First-principles data

formula  space group  theory  E$_f$ (MLIP) [eV per atom]  energy in excess of the mixture or the other attempt from a machine-learned interatomic potential [meV atom⁻¹]  pressure predicted by a machine-learning interatomic potential for the DFT-relaxed cell [GPa]
Ca$_2$Cu$_2$ZnSi$_3$  No. 38  the learned potential PET-MAD (at r2SCAN's structures)  -0.444  24  -0.3
Mn$_4$GeSe$_2$  No. 139  the learned potential PET-OMATPES (at r2SCAN's structures)  -0.465  207  3